Computed values

Cs3AgF4 in Immm, neutral Cs-site vacancy (8-fold site), 32-atom cell, chemical potentials of the pure elements | PBEsol | E_form 3.9 eV
Pt2AgZn2 (100) surface in P4/mbm, 7.3 Å thick film | r²SCAN+SOC | mean density of states in a window of roughly ±0.2 eV centred on E_F 0.293 states/eV per atom
AgInSn2 in P4/mmm, Cd substituting for Ag, 1 in 9 | rev-vdW-DF2 (remark: doubtful: it includes the strain energy of another functional's geometry) | substitutional energy 0.0 eV
MgCd2ZnTe4 in Pmm2, neutral Mg-site vacancy, 32-atom cell, chemical potentials of the pure elements | r²SCAN | E_form 4.0 eV
Sn2GeSi in Pm, (010) surface, 6.4 Å film, hydrogen-capped | HSE06 | ionisation energy 5.3 eV
NaTl2BiI6 in R3 | HSE06 | unit-cell parameter a 8.528 Å | c 21.51 Å
Sc4ZrNi5 (101) surface in P4/mmm, 6.1 Å thick film | r²SCAN | surface energy γ 1.9 J m-2
Ta6AlGe in Pm-3, neutral Al on the Ge site, cell size N_atoms = 32 | r²SCAN | average nearest-neighbor outward relaxation at the defect site 0.009 Å | largest atomic shift in the host crystal 0.012 Å
PtAgCu5Al in R3m | PBEsol | mean density of states in a window of roughly ±0.4 eV centred on E_F 0.354 states/eV per atom
LaY4Al5 in P4/mmm | PET-OMat-S (machine-learned potential) | single-crystal elastic constant C44 62.48 GPa | ν_H 0.277 | longitudinal sound speed in the polycrystalline material 4.888 km s⁻¹ | transverse elastic wave velocity in the polycrystal 2.714 km s⁻¹ | Θ_D (elastic) 311.5 K
Co3Pt4Ni in I4/mmm | HISS (remark: doubtful: the run may have ended in a false, metastable or unconverged electronic or spin state) | net spin moment 1.2 μ_B/atom
Ga5Al2Sb7 in I-4m2, Sn at the Sb position (site 4 of 4), 7.14% Sn substitution | PBEsol (remark: doubtful) | net spin magnetic moment per cell 0.406 μ_B | highest spin moment of any atom 0.057 μ_B